Calculated properties

[LAK] Si on Hf's site in a stack of monoclinic HfO2(010) between TiN(001) electrodes with 7.5 more O per nm², 3.4 Å from the electrode's outer plane at interface 1, in the monoclinic HfO2, at a site bonded to 7 O, 9.4×10¹³ per cm² (remark: one site in one model; the defect moves or rebonds away from this site; includes a wider rearrangement of the stack; another form of the defect shifts it differently; only its sign was checked against measurements): change in the barrier to electrons at the gate electrode (positive when the effective work function goes up) = -0.14 eV
[LAK] interstitial H in a stack of amorphous Al2O3 between TiN(001) electrodes, 3.6 Å inside the electrode from interface 2, 8.6×10¹³ per cm² (remark: one site in one model; only its sign was checked against measurements): change in the barrier to electrons at the gate electrode (positive when the effective work function goes up) = 0.02 eV
[LAK] substitutional Ti on the Zr site in the TiN(001)/m-ZrO2(010)/TiN(001) MIM stack, O-rich by 5.5 per nm², distance to the outermost electrode plane 3.1 Å, interface 1, in ZrO2 (monoclinic), coordination 7 O, sheet density 9.2×10¹³ cm⁻² (remark: one site in one model; another form of the defect shifts it differently; only its sign was checked against measurements): change in the barrier to electrons at the gate electrode (positive when the effective work function goes up) = -0.05 eV
[GGA-PBEsol] Mo vacancy in a stack of amorphous Al2O3 between Mo(110) electrodes with 6.2 more O per nm², in the interfacial atomic layer of the electrode at interface 1, 6 Mo and 3 O nearest neighbours, areal density 8.9×10¹³ cm⁻² (remark: one site in one model; only its sign was checked against measurements): change in the barrier to electrons at the gate electrode (positive when the effective work function goes up) = 0.21 eV
[GGA-PBEsol] N on O's site in a stack of orthorhombic Hf0.5Zr0.5O2 between W(001) electrodes with 6.0 more O per nm², 1.3 Å from the electrode's outer plane at interface 2, at a site bonded to 1 Hf + 2 W, 7.5×10¹³ per cm² (remark: one site in one model; only its sign was checked against measurements): change in the barrier to electrons at the gate electrode (positive when the effective work function goes up) = 0.04 eV
[HSE] oxygen vacancy in TaN(001)/amorphous SiO2/TaN(001) capacitor stack with 4.0 nm⁻² of additional oxygen, in the a-SiO2 dielectric, 3.9 Å from the terminating plane of the electrode at interface 1, first shell of 2 Si, density per area 8.0×10¹³ cm⁻² (remark: one site in one model; only its sign was checked against measurements): change in the barrier to electrons at the gate electrode (positive when the effective work function goes up) = 0.06 eV
[GGA-PBEsol] an N vacancy in a stack of orthorhombic Hf0.5Zr0.5O2 between TiN(111) electrodes with 5.6 more O per nm², 1.1 Å inside the electrode from interface 1, at a site bonded to 6 Ti, 6.3×10¹³ per cm² (remark: one site in one model; the oxide holds a little charge at the Fermi level; only its sign was checked against measurements): change in the barrier to electrons at the gate electrode (positive when the effective work function goes up) = 0.01 eV
[r²SCAN] N on C's site in a stack of monoclinic HfO2(001) between Ti3AlC(001) electrodes, 2.1 Å deep in the electrode from interface 1, site with 6 Ti nearest neighbours, areal density 7.5×10¹³ cm⁻² (remark: one site in one model; only its sign was checked against measurements): change in the barrier to electrons at the gate electrode (positive when the effective work function goes up) = 0.02 eV
[HSE] Al on Hf's site in a stack of amorphous HfO2 between TaN(001) electrodes, 2.4 Å from the outermost atomic plane of the electrode at interface 1, coordinated by 1 N and 6 O, 8.0×10¹³ cm⁻² (remark: one site in one model; includes another atom's leaving its site; includes a wider rearrangement of the stack; only its sign was checked against measurements): change in the barrier to electrons at the gate electrode (positive when the effective work function goes up) = -0.10 eV
[GGA-PBEsol] C interstitial in an Ru(0001)-electroded amorphous HfO2 stack, N = 10.5×10¹³ cm⁻², 1.0 Å from the electrode's outermost plane at interface 1 (remark: one site in one model; only its sign was checked against measurements): change in the barrier to electrons at the gate electrode (positive when the effective work function goes up) = 0.09 eV
[r²SCAN] V_O in Pt(111)/a-SiO2/Pt(111), in the a-SiO2 dielectric, 3.8 Å from the terminating plane of the electrode at interface 1, first shell of 2 Si, density per area 9.9×10¹³ cm⁻² (remark: one site in one model; includes a wider rearrangement of the stack; only its sign was checked against measurements): change in the barrier to electrons at the gate electrode (positive when the effective work function goes up) = 0.01 eV
[HSE] O vacancy in an a-Al2O3 stack contacted on both sides by TaN(001) electrodes, in the a-Al2O3 dielectric, 3.9 Å from the terminating plane of the electrode at interface 1, first shell of 4 Al, density per area 8.0×10¹³ cm⁻² (remark: one site in one model; includes another atom's leaving its site; includes a wider rearrangement of the stack; only its sign was checked against measurements): change in the barrier to electrons at the gate electrode (positive when the effective work function goes up) = -0.05 eV
[LAK] O site occupied by C in a stack of amorphous HfO2 between two W(110) contacts with an extra 6.2 O per nm², 1.0 Å from the outermost atomic plane of the electrode at interface 1, coordinated by 1 Hf and 2 W, 8.8×10¹³ cm⁻² (remark: one site in one model; another form of the defect shifts it differently; only its sign was checked against measurements): change in the barrier to electrons at the gate electrode (positive when the effective work function goes up) = -0.04 eV
[GGA-PBEsol] Si site occupied by La in a stack of amorphous SiO2 between two TiN(001) contacts with an extra 1.7 O per nm², 2.9 Å from the outermost atomic plane of the electrode at interface 1, coordinated by 1 N and 3 O, 8.6×10¹³ cm⁻² (remark: one site in one model; the defect moves or rebonds away from this site; another form of the defect shifts it differently; only its sign was checked against measurements): change in the barrier to electrons at the gate electrode (positive when the effective work function goes up) = -0.29 eV
[HSE] H on O's site in a stack of amorphous SiO2 between Mo(110) electrodes with 1.8 more O per nm², 1.1 Å from the electrode's outer plane at interface 1, at a site bonded to 2 Mo + 1 Si, 8.9×10¹³ per cm² (remark: one site in one model; the defect moves or rebonds away from this site; includes a wider rearrangement of the stack; only its sign was checked against measurements): change in the barrier to electrons at the gate electrode (positive when the effective work function goes up) = 0.17 eV
[LAK] oxygen vacancy in an Pt(111)/m-HfO2(010)/Pt(111) electrode stack, 2.1 Å from the outermost atomic plane of the electrode at interface 1, coordinated by 2 Hf and 1 Pt, 9.4×10¹³ cm⁻² (remark: one site in one model; run without spin; only its sign was checked against measurements): change in the barrier to electrons at the gate electrode (positive when the effective work function goes up) = -0.24 eV
[GGA-PBEsol] W on Si's site in a stack of amorphous SiO2 between W(110) electrodes with 1.8 more O per nm², at interface 1, 2.2 Å from the electrode's outer plane, bonded to 4 O, 8.8×10¹³ per cm² (remark: one site in one model; the defect moves or rebonds away from this site; includes another atom's leaving its site; includes a wider rearrangement of the stack; another form of the defect shifts it differently; only its sign was checked against measurements): change in the barrier to electrons at the gate electrode (positive when the effective work function goes up) = 0.25 eV
[r²SCAN] interstitial H in a stack of amorphous Al2O3 between W(110) electrodes with 6.2 more O per nm², 1.2 Å from the electrode's outer plane at interface 1, 8.8×10¹³ per cm² (remark: one site in one model; only its sign was checked against measurements): change in the barrier to electrons at the gate electrode (positive when the effective work function goes up) = 0.01 eV